Within DFT (LDA), Ti-substituted wurtzite GaN (cation-site fraction 18.8%) with compensating cation vacancies (cation-site fraction 6.25%) (stress-free, one quasi-random Ga36Ti9N48 cell, single domain) (remark: not checked against measurements) is found to have a C11 of 293 GPa, a C12 of 131 GPa, a C13 of 102 GPa, a C33 of 296 GPa and a C44 of 77 GPa. Within DFT-PBEsol, polar orthorhombic (Pca21) Hf0.5Zr0.5O2 with Fe on 12.5% of the cation sites and compensating vacancies on 3.12% of the O sites (stress-free, one quasi-random Hf14Zr14Fe4O62 cell, single domain, axis 1 the long one and 3 along the polarization as counted from fluorite) (remark: not checked against measurements) is found to have a C11 of 297 GPa, a C22 of 338 GPa, a C33 of 340 GPa, a C23 of 116 GPa, a C13 of 88 GPa and a C12 of 116 GPa. orthorhombic Pca2_1 ZrO2 doped with Si on 6.25% of the cation sites, with uncompensated vacancies on 1.56% of the O sites (stress-free, one quasi-random Zr30Si2O63 cell, single domain, axis 1 the long one and 3 along the polarization as counted from fluorite) was studied in r2SCAN+rVV10 (remark: not checked against measurements), where its C11 equals 320 GPa, its C22 equals 368 GPa, its C33 equals 364 GPa, its C23 equals 127 GPa, its C13 equals 105 GPa and its C12 equals 125 GPa. Pca2₁ ZrO2 with 6.25% Sc on cation sites, compensated by vacancies on 1.56% of O sites ((111) film at +1% biaxial strain, one quasi-random Zr30Sc2O63 cell, single domain, axis 1 the long one and 3 along the polarization as counted from fluorite) was studied in DFT-PBEsol (remark: not checked against measurements), where its C11 equals 325 GPa, its C22 equals 361 GPa, its C33 equals 364 GPa, its C23 equals 121 GPa, its C13 equals 99 GPa and its C12 equals 128 GPa. Within r2SCAN+rVV10, wurtzite GaN alloyed with Mg and Ti at 8.33% and 8.33% of the cation sites, respectively ((0001) film at 0% biaxial strain, one quasi-random Ga40Mg4Ti4N48 cell, single domain) (remark: not checked against measurements) is found to have a C11 of 332 GPa, a C12 of 136 GPa, a C13 of 105 GPa, a C33 of 341 GPa and a C44 of 88 GPa. wz-GaN with a cation-site Dy concentration of 33.3% (stress-free, one quasi-random Ga32Dy16N48 cell, single domain) was studied in r2SCAN+rVV10 (remark: not checked against measurements), where its C11 equals 235 GPa, its C12 equals 128 GPa, its C13 equals 119 GPa, its C33 equals 222 GPa and its C44 equals 61 GPa. wurtzite Al0.75Sc0.25N with Si on 6.25% of the cation sites and compensating vacancies on 2.08% of the cation sites ((0001) film at -2% biaxial strain, one quasi-random Al32Sc12Si3N48 cell, single domain) was studied in DFT-r2SCAN (remark: not checked against measurements), where its C11 equals 345 GPa, its C12 equals 162 GPa, its C13 equals 120 GPa, its C33 equals 292 GPa and its C44 equals 88 GPa. Within DFT (LDA), Ce-doped polar orthorhombic (Pca2_1) ZrO2 with Ce on 6.25% of cation sites, the dopants filling adjacent cation planes normal to the polar phase's c axis in turn (stress-free, Zr30Ce2O64 cell, single domain, axis 1 the long one and 3 along the polarization as counted from fluorite) (remark: not checked against measurements) is found to have a C11 of 389 GPa, a C22 of 390 GPa, a C33 of 367 GPa, a C23 of 135 GPa, a C13 of 130 GPa and a C12 of 166 GPa. wurtzite AlN alloyed with Sr and Ge at 12.5% and 12.5% of the cation sites, respectively (stress-free, one quasi-random Al36Sr6Ge6N48 cell, single domain) was studied in r2SCAN+rVV10 (remark: not checked against measurements), where its C11 equals 302 GPa, its C12 equals 128 GPa, its C13 equals 99 GPa, its C33 equals 311 GPa and its C44 equals 87 GPa. Within r2SCAN+rVV10, Pca2₁ HfO2 with 3.12% Ba on cation sites, compensated by vacancies on 1.56% of O sites (stress-free, one quasi-random Hf31BaO63 cell, single domain, axis 1 the long one and 3 along the polarization as counted from fluorite) (remark: not checked against measurements) is found to have a C11 of 387 GPa, a C22 of 378 GPa, a C33 of 381 GPa, a C23 of 123 GPa, a C13 of 112 GPa and a C12 of 144 GPa. Al0.67Sc0.33N:As (wurtzite, 4.17% of anion sites substituted) (stress-free, one quasi-random Al32Sc16N46As2 cell, single domain) was studied in DFT-r2SCAN (remark: not checked against measurements), where its C11 equals 297 GPa, its C12 equals 142 GPa, its C13 equals 115 GPa, its C33 equals 241 GPa and its C44 equals 92 GPa. Within DFT (LDA), the polar Pca2₁ phase of HfO2 with 12.5 cat.% Sn (stress-free, one quasi-random Hf28Sn4O64 cell, single domain, axis 1 the long one and 3 along the polarization as counted from fluorite) (remark: not checked against measurements) is found to have a C11 of 383 GPa, a C22 of 408 GPa, a C33 of 392 GPa, a C23 of 134 GPa, a C13 of 111 GPa and a C12 of 155 GPa. wurtzite AlN with Er on 41.7% of the cation sites (stress-free, one quasi-random Al28Er20N48 cell, single domain) was studied in DFT-r2SCAN (remark: not checked against measurements), where its C11 equals 241 GPa, its C12 equals 125 GPa, its C13 equals 123 GPa, its C33 equals 201 GPa and its C44 equals 75 GPa. Within DFT-r2SCAN, Pca2₁ ZrO2 with 6.25% Tb on cation sites, compensated by vacancies on 1.56% of O sites (stress-free, one quasi-random Zr30Tb2O63 cell, single domain, axis 1 the long one and 3 along the polarization as counted from fluorite) (remark: not checked against measurements) is found to have a C11 of 340 GPa, a C22 of 377 GPa, a C33 of 382 GPa, a C23 of 131 GPa, a C13 of 109 GPa and a C12 of 138 GPa. wurtzite AlN with Sc on 33.3% of the cation sites ((0001) film at -2% biaxial strain, one quasi-random Al32Sc16N48 cell, single domain) was studied in r2SCAN+rVV10 (remark: not checked against measurements), where its C11 equals 331 GPa, its C12 equals 164 GPa, its C13 equals 138 GPa, its C33 equals 265 GPa and its C44 equals 87 GPa. Pca2₁ HfO2 with 12.5% Pr on cation sites, compensated by vacancies on 3.12% of O sites (stress-free, one quasi-random Hf28Pr4O62 cell, single domain, axis 1 the long one and 3 along the polarization as counted from fluorite) was studied in DFT-r2SCAN (remark: not checked against measurements; the polar phase is strongly distorted), where its C11 equals 286 GPa, its C22 equals 389 GPa, its C33 equals 378 GPa, its C23 equals 131 GPa, its C13 equals 83 GPa and its C12 equals 118 GPa. polar orthorhombic (Pca21) HfO2 with Ce on 6.25% of the cation sites ((001) film at -3% biaxial strain, one quasi-random Hf30Ce2O64 cell, single domain, axis 1 the long one and 3 along the polarization as counted from fluorite) was studied in DFT (LDA) (remark: not checked against measurements), where its C11 equals 493 GPa, its C22 equals 416 GPa, its C33 equals 451 GPa, its C23 equals 175 GPa, its C13 equals 173 GPa and its C12 equals 234 GPa. Within DFT-r2SCAN, polar orthorhombic (Pca21) ZrO2 with Y on 6.25% of the cation sites and F on 3.12% of the anion sites (stress-free, one quasi-random Zr30Y2O62F2 cell, single domain, axis 1 the long one and 3 along the polarization as counted from fluorite) (remark: not checked against measurements) is found to have a C11 of 341 GPa, a C22 of 375 GPa, a C33 of 370 GPa, a C23 of 125 GPa, a C13 of 100 GPa and a C12 of 132 GPa. wurtzite AlN alloyed with Mg and W at 25% and 8.33% of the cation sites, respectively (stress-free, one quasi-random Al32Mg12W4N48 cell, single domain) was studied in r2SCAN+rVV10 (remark: not checked against measurements), where its C11 equals 301 GPa, its C12 equals 121 GPa, its C13 equals 105 GPa, its C33 equals 247 GPa and its C44 equals 93 GPa. wz-Al0.75Sc0.25N with a cation-site Ga concentration of 8.33% ((0001) film at -1% biaxial strain, one quasi-random Al32Sc12Ga4N48 cell, single domain) was studied in DFT-PBEsol (remark: not checked against measurements), where its C11 equals 319 GPa, its C12 equals 153 GPa, its C13 equals 128 GPa, its C33 equals 259 GPa and its C44 equals 89 GPa. Within DFT-HSE06, polar orthorhombic (Pca21) ZrO2 with Nb on 3.12% of the cation sites and N on 1.56% of the anion sites (stress-free, one quasi-random Zr31NbO63N cell, single domain, axis 1 the long one and 3 along the polarization as counted from fluorite) (remark: not checked against measurements) is found to have a C11 of 343 GPa, a C22 of 402 GPa, a C33 of 399 GPa, a C23 of 130 GPa, a C13 of 97 GPa and a C12 of 128 GPa. Within DFT-PBEsol, the polar Pca2₁ phase of Hf0.5Zr0.5O2 with 6.25 cat.% Ti ((111) film at -3% biaxial strain, one quasi-random Hf15Zr15Ti2O64 cell, single domain, axis 1 the long one and 3 along the polarization as counted from fluorite) (remark: not checked against measurements) is found to have a C11 of 437 GPa, a C22 of 402 GPa, a C33 of 368 GPa, a C23 of 136 GPa, a C13 of 141 GPa and a C12 of 188 GPa. wurtzite AlN with Gd on 8.33% of the cation sites ((0001) film at -2% biaxial strain, one quasi-random Al44Gd4N48 cell, single domain) was studied in DFT (LDA) (remark: not checked against measurements), where its C11 equals 371 GPa, its C12 equals 166 GPa, its C13 equals 126 GPa, its C33 equals 369 GPa and its C44 equals 90 GPa. polar orthorhombic (Pca21) ZrO2 with Al on 6.25% of the cation sites, Sc on 6.25% of the cation sites and compensating vacancies on 3.12% of the O sites (stress-free, one quasi-random Zr28Al2Sc2O62 cell, single domain, axis 1 the long one and 3 along the polarization as counted from fluorite) was studied in r2SCAN+rVV10 (remark: not checked against measurements; a more distorted form of the stress-free polar phase is lower), where its C11 equals 297 GPa, its C22 equals 372 GPa, its C33 equals 371 GPa, its C23 equals 126 GPa, its C13 equals 103 GPa and its C12 equals 124 GPa. wurtzite AlN with Ga on 12.5% of the cation sites and Lu on 12.5% of the cation sites (stress-free, one quasi-random Al36Ga6Lu6N48 cell, single domain) was studied in DFT-HSE06 (remark: not checked against measurements), where its C11 equals 342 GPa, its C12 equals 138 GPa, its C13 equals 119 GPa, its C33 equals 309 GPa and its C44 equals 102 GPa. Within DFT (LDA), wurtzite Al0.67Sc0.33N with Be on 2.08% of the cation sites and O on 2.08% of the anion sites (stress-free, one quasi-random Al31Sc16BeN47O cell, single domain) (remark: not checked against measurements) is found to have a C11 of 298 GPa, a C12 of 150 GPa, a C13 of 133 GPa, a C33 of 180 GPa and a C44 of 100 GPa. Within DFT-PBEsol, wz-ZnO with a cation-site Mg concentration of 50% ((0001) film at +2% biaxial strain, one quasi-random Zn24Mg24O48 cell, single domain) (remark: not checked against measurements) is found to have a C11 of 188 GPa, a C12 of 103 GPa, a C13 of 99 GPa, a C33 of 123 GPa and a C44 of 50 GPa. wz-ZnO with a cation-site Mg concentration of 66.7% (stress-free, one quasi-random Mg32Zn16O48 cell, single domain) was studied in r2SCAN+rVV10 (remark: not checked against measurements), where its C11 equals 206 GPa, its C12 equals 115 GPa, its C13 equals 104 GPa, its C33 equals 164 GPa and its C44 equals 51 GPa. wz-GaN with a cation-site Sb concentration of 4.17% (stress-free, one quasi-random Ga46Sb2N48 cell, single domain) was studied in DFT-HSE06 (remark: not checked against measurements), where its C11 equals 343 GPa, its C12 equals 128 GPa, its C13 equals 97 GPa, its C33 equals 370 GPa and its C44 equals 93 GPa. polar orthorhombic (Pca21) ZrO2 with Ga on 6.25% of the cation sites and compensating vacancies on 1.56% of the O sites ((111) film at 0% biaxial strain, one quasi-random Zr30Ga2O63 cell, single domain, axis 1 the long one and 3 along the polarization as counted from fluorite) was studied in DFT-r2SCAN (remark: not checked against measurements), where its C11 equals 301 GPa, its C22 equals 375 GPa, its C33 equals 386 GPa, its C23 equals 129 GPa, its C13 equals 94 GPa and its C12 equals 117 GPa. Within DFT-PBEsol, Al-doped polar orthorhombic HfO2 (Pca2₁) with Al on 6.25% of cation sites, compensating vacancies on 1.56% of O sites, and the dopants filling adjacent cation planes normal to b in turn (stress-free, Hf30Al2O63 cell, single domain, axis 1 the long one and 3 along the polarization as counted from fluorite) (remark: not checked against measurements) is found to have a C11 of 319 GPa, a C22 of 382 GPa, a C33 of 382 GPa, a C23 of 125 GPa, a C13 of 93 GPa and a C12 of 127 GPa. wurtzite GaN with Zn on 12.5% of the cation sites and Ti on 12.5% of the cation sites (stress-free, one quasi-random Ga36Zn6Ti6N48 cell, single domain) was studied in DFT-r2SCAN (remark: not checked against measurements), where its C11 equals 322 GPa, its C12 equals 135 GPa, its C13 equals 107 GPa, its C33 equals 329 GPa and its C44 equals 84 GPa.